Computed values

α-Al2O3 with a hydroxylated (0001) facet carrying terminal OH at 5.1 nm⁻² and bridged OH at 5.1 nm⁻², surface Al atom (bonded to 4 O, and to Br of the adsorbate; 1.6 Å below the adsorbate-free surface's top heavy atom) beside reacted HBr (split into Br (on Al) and H (on O)), surface coverage 0.73 nm⁻² | PBEsol ΔSCF on r²SCAN+rVV10 geometries (remark: its lab check passed, but had no case like this; other products may be lower) | core-level Al 2p3/2 binding-energy shift (relative to the substrate's own line) 0.56 eV